DFT results

alpha-Sr2VO4 (No. 139), -1% biaxial strain parallel to (100) by MACE-MPA-0 (machine-learned potential) → total energy per atom referenced to zero strain 1.558 meV atom⁻¹, average in-plane stress (σxx + σyy)/2 (tensile > 0) -1.834 GPa
Ni2Co5Cu (No. 65), lattice fixed to that of Pt2Co5Cu by DFT-PBEsol → average nearest-neighbour interatomic distance 2.511 angstrom, average distance from the Ni site to its 12 nearest neighbors 2.556 angstrom
CrFe2Ni9 (No. 123) by MEAM (force field) (remark: without LO-TO splitting) → maximum zone-center phonon frequency (no LO-TO splitting) 299 1/cm
YGaBr6 (No. 225) by DFT-r2SCAN → formation energy per atom -1.42 eV atom⁻¹
Sr4Au3Sb (No. 139), -2% biaxial strain parallel to (001) by DFT-r2SCAN → volume 28.5 Å^3/atom
ScCoTiSi2 (C2/m), +2% biaxial strain in the (100) plane by PET-OMat-S (machine-learned potential) → total energy per atom referenced to zero strain 9.171 meV atom⁻¹, average in-plane stress (σxx + σyy)/2 (tensile > 0) 4.779 GPa
Hf2TiGeO8 (No. 65) by SG4 → incompressibility 228 GPa
VN4 (No. 2) by RPA@PBEsol (remark: not the ground state; doubtful: it includes the strain energy of another functional's geometry) → formation energy per atom 0.48 eV atom⁻¹